DFT results

r2SCAN meta-GGA gives Ti6NiRh in I4/mmm a ρλ along the worst axis of 15.6 ×10⁻¹⁶ Ω m². r2SCAN meta-GGA gives Y4Ni3Zn in Pmm2, no. 25 a ρλ along the worst axis of 44.5 ×10⁻¹⁶ Ω m². r2SCAN meta-GGA gives Zr2Pt2In in P42/mnm a ρλ along the worst axis of 33.3 ×10⁻¹⁶ Ω m². r2SCAN meta-GGA predicts that La2Cu2Zn15 in R-3m has a ρλ along the worst axis of 19.5 ×10⁻¹⁶ Ω m². r2SCAN meta-GGA gives Lu2Mo3Si4 in Pnma, no. 62 a ρλ along the worst axis of 134 ×10⁻¹⁶ Ω m². r2SCAN meta-GGA predicts that Sc4GeN3 in P6_3/mmc, no. 194 has a ρλ along the worst axis of 126 ×10⁻¹⁶ Ω m². r2SCAN meta-GGA predicts that Sr3Ca6Mg in P2_1/m, no. 11 has a ρλ along the worst axis of 26.9 ×10⁻¹⁶ Ω m². r2SCAN meta-GGA predicts that YMnC2 in P6_3/mmc, no. 194 has a ρλ along the worst axis of 46.3 ×10⁻¹⁶ Ω m². r2SCAN meta-GGA predicts that SrFeRhP2 in I-4m2, no. 119 has a ρλ along the worst axis of 46.3 ×10⁻¹⁶ Ω m². r2SCAN meta-GGA gives La3Ru2Ga3 in C2/m, no. 12 a ρλ along the worst axis of 38.0 ×10⁻¹⁶ Ω m². r2SCAN meta-GGA gives YAuIn5 in P4/mmm, no. 123 a ρλ along the worst axis of 18.1 ×10⁻¹⁶ Ω m². r2SCAN meta-GGA predicts that LaRhIrSnP in P4/nmm, no. 129 has a ρλ along the worst axis of 44.3 ×10⁻¹⁶ Ω m².